Calculated properties

cubic diamond (C), substitutional Sb, q = +1, defect density 1×10²⁰ cm⁻³, without phonon-carrier scattering by HSE06 (partly with r2SCAN force constants) + T-matrix and Boltzmann transport (remark: the same calculation in r2SCAN missed its lab check on dopants that give free carriers; from a small supercell, whose images affect the defect strongly) -> average phonon-defect relaxation rate 1/τ at 4 THz, mass mismatch only 6.2 ns⁻¹, average phonon-defect relaxation rate 1/τ at 6 THz, mass mismatch only 110 ns⁻¹, average phonon-defect relaxation rate 1/τ at 8 THz, mass mismatch only 950 ns⁻¹, average phonon-defect relaxation rate 1/τ at 12 THz, mass mismatch only 110 ns⁻¹, average phonon-defect relaxation rate 1/τ at 16 THz, mass mismatch only 61 ns⁻¹, average phonon-defect relaxation rate 1/τ at 24 THz, mass mismatch only 75 ns⁻¹
β-Ga₂O₃ [C2/m, #12], Ga-site Be, tetrahedrally coordinated Ga site, charge state -1, free-carrier scattering neglected, defect concentration 1 × 10²⁰ cm⁻³ by HSE06 (partly with r2SCAN force constants) + T-matrix and Boltzmann transport (remark: the same calculation in r2SCAN missed its lab check on dopants that give free carriers; the change in the bonds probably reaches beyond the atoms calculated; the longest shear waves are probably too slow) -> average phonon-defect relaxation rate 1/τ at 1 THz, mass mismatch only 0.056 ns⁻¹
ZnInGaO₄ [R3m, #160], Zn-site Pt, ordered model, q = +2, spin moment 2 μB, without phonon-carrier scattering, n_def = 1×10²⁰ cm⁻³ by r2SCAN + T-matrix and Boltzmann transport (remark: this method missed its lab check on dopants that give free carriers; leaves out scattering by the defect's spin or reorientation; the real, disordered material conducts heat much less well) -> average phonon-defect relaxation rate 1/τ at 0.5 THz, mass mismatch only 0.022 ns⁻¹, average phonon-defect relaxation rate 1/τ at 1 THz, mass mismatch only 0.46 ns⁻¹, average phonon-defect relaxation rate 1/τ at 1.5 THz, mass mismatch only 4.4 ns⁻¹, average phonon-defect relaxation rate 1/τ at 2 THz, mass mismatch only 61 ns⁻¹, average phonon-defect relaxation rate 1/τ at 3 THz, mass mismatch only 44 ns⁻¹, average phonon-defect relaxation rate 1/τ at 4 THz, mass mismatch only 44 ns⁻¹
BN [F4̄3m, #216], B-site Be, q = -1, defect density 1×10²⁰ cm⁻³, without phonon-carrier scattering by HSE06 (partly with r2SCAN force constants) + T-matrix and Boltzmann transport (remark: the same calculation in r2SCAN missed its lab check on dopants that give free carriers) -> average phonon-defect relaxation rate 1/τ at 3 THz, mass mismatch only 0.00043 ns⁻¹, average phonon-defect relaxation rate 1/τ at 4 THz, mass mismatch only 0.0014 ns⁻¹, average phonon-defect relaxation rate 1/τ at 6 THz, mass mismatch only 0.0074 ns⁻¹, average phonon-defect relaxation rate 1/τ at 8 THz, mass mismatch only 0.025 ns⁻¹, average phonon-defect relaxation rate 1/τ at 12 THz, mass mismatch only 0.16 ns⁻¹, average phonon-defect relaxation rate 1/τ at 16 THz, mass mismatch only 0.76 ns⁻¹
zinc-blende GaAs [F4̄3m, #216], Ga-site P, q = +2, defect density 1×10²⁰ cm⁻³, without phonon-carrier scattering by HSE06 (partly with r2SCAN force constants) + T-matrix and Boltzmann transport (remark: the same calculation in r2SCAN missed its lab check on dopants that give free carriers) -> average phonon-defect relaxation rate 1/τ at 0.5 THz, mass mismatch only 0.0032 ns⁻¹, average phonon-defect relaxation rate 1/τ at 1 THz, mass mismatch only 0.057 ns⁻¹, average phonon-defect relaxation rate 1/τ at 1.5 THz, mass mismatch only 0.37 ns⁻¹, average phonon-defect relaxation rate 1/τ at 2 THz, mass mismatch only 2.3 ns⁻¹, average phonon-defect relaxation rate 1/τ at 3 THz, mass mismatch only 18 ns⁻¹, average phonon-defect relaxation rate 1/τ at 4 THz, mass mismatch only 3.6 ns⁻¹
4H-SiC [P63mc], Na on Si's site, 4H polytype, quasi-cubic (k) Si site, neutral, 3 unpaired electrons, 1e20 defects/cm³ by PBEsol (partly with r2SCAN force constants) + T-matrix and Boltzmann transport (remark: the same calculation in r2SCAN missed its lab check; leaves out scattering by the defect's spin or reorientation; the change in the bonds probably reaches beyond the atoms calculated; from a small supercell, whose images affect the defect strongly) -> average phonon-defect relaxation rate 1/τ at 2 THz, mass mismatch only 0.0027 ns⁻¹, average phonon-defect relaxation rate 1/τ at 3 THz, mass mismatch only 0.014 ns⁻¹, average phonon-defect relaxation rate 1/τ at 4 THz, mass mismatch only 0.046 ns⁻¹, average phonon-defect relaxation rate 1/τ at 6 THz, mass mismatch only 0.28 ns⁻¹, average phonon-defect relaxation rate 1/τ at 8 THz, mass mismatch only 1.7 ns⁻¹, average phonon-defect relaxation rate 1/τ at 12 THz, mass mismatch only 7.5 ns⁻¹
zinc-blende InAs [F-43m], H on As's site, charge +2, H relaxed off the site, like an interstitial beside a vacancy, no free-carrier scattering, 1e20 defects/cm³ by r2SCAN + T-matrix and Boltzmann transport (remark: this method missed its lab check on dopants that give free carriers; the host's gap nearly or wholly closes in this functional) -> average phonon-defect relaxation rate 1/τ at 0.5 THz, mass mismatch only 0.025 ns⁻¹, average phonon-defect relaxation rate 1/τ at 1 THz, mass mismatch only 0.50 ns⁻¹, average phonon-defect relaxation rate 1/τ at 1.5 THz, mass mismatch only 5.1 ns⁻¹, average phonon-defect relaxation rate 1/τ at 2 THz, mass mismatch only 12 ns⁻¹
rutile SnO₂ [P4₂/mnm, #136], Sn-site Fe, charge state +1, 3 unpaired electrons, free-carrier scattering neglected, defect concentration 1 × 10²⁰ cm⁻³ by r2SCAN + T-matrix and Boltzmann transport (remark: this method missed its lab check on dopants that give free carriers; leaves out scattering by the defect's spin or reorientation; the change in the bonds probably reaches beyond the atoms calculated) -> average phonon-defect relaxation rate 1/τ at 1.5 THz, mass mismatch only 0.21 ns⁻¹, average phonon-defect relaxation rate 1/τ at 2 THz, mass mismatch only 0.72 ns⁻¹, average phonon-defect relaxation rate 1/τ at 3 THz, mass mismatch only 4.5 ns⁻¹, average phonon-defect relaxation rate 1/τ at 4 THz, mass mismatch only 22 ns⁻¹, average phonon-defect relaxation rate 1/τ at 6 THz, mass mismatch only 42 ns⁻¹, average phonon-defect relaxation rate 1/τ at 8 THz, mass mismatch only 36 ns⁻¹
beta-Si3N4 [P63/m], Y on Si's site, charge -1, no free-carrier scattering, 1e20 defects/cm³ by HSE06 (partly with r2SCAN force constants) + T-matrix and Boltzmann transport (remark: the same calculation in r2SCAN missed its lab check on dopants that give free carriers; this method makes the pure crystal's conductivity far too high) -> average phonon-defect relaxation rate 1/τ at 2 THz, mass mismatch only 0.72 ns⁻¹, average phonon-defect relaxation rate 1/τ at 3 THz, mass mismatch only 6.2 ns⁻¹, average phonon-defect relaxation rate 1/τ at 4 THz, mass mismatch only 21 ns⁻¹, average phonon-defect relaxation rate 1/τ at 6 THz, mass mismatch only 140 ns⁻¹, average phonon-defect relaxation rate 1/τ at 8 THz, mass mismatch only 87 ns⁻¹, average phonon-defect relaxation rate 1/τ at 12 THz, mass mismatch only 59 ns⁻¹
MgO [Fm3̄m, #225], Mg-site Li, q = -1, defect density 1×10²⁰ cm⁻³, without phonon-carrier scattering by HSE06 (partly with r2SCAN force constants) + T-matrix and Boltzmann transport (remark: the same calculation in r2SCAN missed its lab check on dopants that give free carriers) -> average phonon-defect relaxation rate 1/τ at 2 THz, mass mismatch only 0.044 ns⁻¹, average phonon-defect relaxation rate 1/τ at 3 THz, mass mismatch only 0.22 ns⁻¹, average phonon-defect relaxation rate 1/τ at 4 THz, mass mismatch only 0.67 ns⁻¹, average phonon-defect relaxation rate 1/τ at 6 THz, mass mismatch only 3.2 ns⁻¹, average phonon-defect relaxation rate 1/τ at 8 THz, mass mismatch only 11 ns⁻¹, average phonon-defect relaxation rate 1/τ at 12 THz, mass mismatch only 18 ns⁻¹
wurtzite AlN [P6₃mc, #186], Al-site Ir, q = +2, defect density 1×10²⁰ cm⁻³, without phonon-carrier scattering by HSE06 (partly with r2SCAN force constants) + T-matrix and Boltzmann transport (remark: the same calculation in r2SCAN missed its lab check on dopants that give free carriers; from a small supercell, whose images affect the defect strongly) -> average phonon-defect relaxation rate 1/τ at 2 THz, mass mismatch only 8.5 ns⁻¹, average phonon-defect relaxation rate 1/τ at 3 THz, mass mismatch only 170 ns⁻¹, average phonon-defect relaxation rate 1/τ at 4 THz, mass mismatch only 510 ns⁻¹, average phonon-defect relaxation rate 1/τ at 6 THz, mass mismatch only 84 ns⁻¹, average phonon-defect relaxation rate 1/τ at 8 THz, mass mismatch only 58 ns⁻¹, average phonon-defect relaxation rate 1/τ at 12 THz, mass mismatch only 76 ns⁻¹
zinc-blende GaP [F-43m], Sb on P's site, neutral, 1e20 defects/cm³ by r2SCAN + T-matrix and Boltzmann transport (remark: this method missed its lab check) -> average phonon-defect relaxation rate 1/τ at 0.5 THz, mass mismatch only 0.016 ns⁻¹, average phonon-defect relaxation rate 1/τ at 1 THz, mass mismatch only 0.32 ns⁻¹, average phonon-defect relaxation rate 1/τ at 1.5 THz, mass mismatch only 2.5 ns⁻¹, average phonon-defect relaxation rate 1/τ at 2 THz, mass mismatch only 18 ns⁻¹, average phonon-defect relaxation rate 1/τ at 3 THz, mass mismatch only 35 ns⁻¹
zinc-blende InP [F4̄3m, #216], In-site Cu, q = -2, defect density 1×10²⁰ cm⁻³, without phonon-carrier scattering by r2SCAN + T-matrix and Boltzmann transport (remark: this method missed its lab check on dopants that give free carriers; the change in the bonds probably reaches beyond the atoms calculated) -> average phonon-defect relaxation rate 1/τ at 0.5 THz, mass mismatch only 0.010 ns⁻¹, average phonon-defect relaxation rate 1/τ at 1 THz, mass mismatch only 0.20 ns⁻¹, average phonon-defect relaxation rate 1/τ at 1.5 THz, mass mismatch only 1.6 ns⁻¹, average phonon-defect relaxation rate 1/τ at 2 THz, mass mismatch only 11 ns⁻¹, average phonon-defect relaxation rate 1/τ at 3 THz, mass mismatch only 59 ns⁻¹
α-Al₂O₃, Al-site Cd, q = -1, defect density 1×10²⁰ cm⁻³, without phonon-carrier scattering by PBEsol (partly with r2SCAN force constants) + T-matrix and Boltzmann transport (remark: the same calculation in r2SCAN missed its lab check on dopants that give free carriers) -> average phonon-defect relaxation rate 1/τ at 2 THz, mass mismatch only 1.1 ns⁻¹, average phonon-defect relaxation rate 1/τ at 3 THz, mass mismatch only 9.8 ns⁻¹, average phonon-defect relaxation rate 1/τ at 4 THz, mass mismatch only 89 ns⁻¹, average phonon-defect relaxation rate 1/τ at 6 THz, mass mismatch only 130 ns⁻¹, average phonon-defect relaxation rate 1/τ at 8 THz, mass mismatch only 73 ns⁻¹, average phonon-defect relaxation rate 1/τ at 12 THz, mass mismatch only 38 ns⁻¹
wurtzite ZnO, Zn-site C, 1E20 defects/cm3 of charge +2, C relaxes away from the ideal site, phonon scattering by carriers not included by r2SCAN + T-matrix and Boltzmann transport (remark: this method missed its lab check on dopants that give free carriers; the longest shear waves are probably too slow; rough, as an atom is too loosely held to be harmonic) -> average phonon-defect relaxation rate 1/τ at 0.5 THz, mass mismatch only 0.0080 ns⁻¹, average phonon-defect relaxation rate 1/τ at 1 THz, mass mismatch only 0.11 ns⁻¹
zinc-blende AlP, P-site Si, q = -1, defect density 1×10²⁰ cm⁻³, without phonon-carrier scattering by PBEsol (partly with r2SCAN force constants) + T-matrix and Boltzmann transport (remark: the same calculation in r2SCAN missed its lab check on dopants that give free carriers; the change in the bonds probably reaches beyond the atoms calculated) -> average phonon-defect relaxation rate 1/τ at 1 THz, mass mismatch only 0.00048 ns⁻¹, average phonon-defect relaxation rate 1/τ at 1.5 THz, mass mismatch only 0.0027 ns⁻¹, average phonon-defect relaxation rate 1/τ at 2 THz, mass mismatch only 0.010 ns⁻¹, average phonon-defect relaxation rate 1/τ at 3 THz, mass mismatch only 0.11 ns⁻¹, average phonon-defect relaxation rate 1/τ at 4 THz, mass mismatch only 0.44 ns⁻¹, average phonon-defect relaxation rate 1/τ at 6 THz, mass mismatch only 0.49 ns⁻¹